## tetragonal NiAuIn₄ (P4/mmm)
r2SCAN results
unscreened Drude plasma energy: 7.17 eV
minimum Drude plasma frequency over polarization directions: 6.74 eV
lowest bulk plasmon energy: 11.53 eV
quasi-static Q_LSPR (−ε1/ε2) at 633 nm: 0.01
fraction of incident sunlight absorbed by an opaque specimen: 28 %
visible light transmittance of a 10 nm film: 17 %